Compound & Case & Functional & Remark & Result \\
\hline
SiH3SiH* → SiH3* + SiH* step on the ScSi(010) slab with Sc and Si in its terminating layer (bulk axis order c < a < b) & - & rev-vdW-DF2 & not checked against measurements & reaction energy with each species adsorbed separately -0.36 eV \\
scission by aqueous HF2⁻ of the Ge–N bond in a GeF3-NH2 cluster modeling the oxidized surface of germanium nitride & extra explicit waters: 3, etchant: 1 M, mechanism: associative & r2SCAN-D4/SMD//B3LYP-D4 & this method missed its lab check; another path, with a much lower barrier, may be taken instead & ΔG‡ at 25 °C (maximum rise in G from the reactants or any prior minimum) 69.9 kJ/mol; log10 k (Eyring, per bond, k in s⁻¹, 25 °C, 1 M etchant) 0.5 \\